Calculated properties

m-hafnium(IV) oxide, Ba–Ti complex (BaHf–TiHf), charge -3, spin 1/2, about C1 symmetry, nucleus: Ba with 8 O at 2.39 to 3.37 Å, part of the defect, 3.64 Å from the atom with the most spin | r²SCAN on HSE06 geometries | ¹³⁷Ba nuclear quadrupole coupling constant: 102 MHz | site spin magnetisation (Voronoi-cell integration): 0.000 electrons